Simulation summary

formula & case & functional & remark & ⁷¹Ga NMR quadrupolar coupling parameter C_Q [MHz] \\
\hline
InGaZnO$_{4}$ in a low-density amorphous state at 4.75 g/cm³ & Ga atom (bonded to 4 O; 3.95 Å from the defect) at interstitial H (charge +1; as a hydroxyl; nearest metals Ga at 2.6 Å, In at 2.8 Å, Ga at 2.9 Å, Zn at 3.0 Å and Zn at 3.4 Å) & LAK on r2SCAN geometries & such values missed their lab check; a learned potential made the glass & -18.3 \\